DFT results

At the PBE+SOC level, B2 ZnY (space group Pm-3m) shows a computed band-gap energy of 0.00 eV. As measured, ZnY (Pm-3m) has a band gap of 0 eV (a metal, no gap).
At the DFT-LDA level, TlGaSe2 (space group I4/mcm) shows a computed band-gap energy of 0.18 eV. When TlGaSe2 (monoclinic, C2/c) is measured, the band gap is 1.95 eV (indirect).